Computed values

[r2SCAN] Ta₂NbRu₃Ni₃Cu₃ (P-1): volume = 13 Å³/atom
[rVV10] Nb₂SnSSe₅ (P3m1): volume = 24 Å³/atom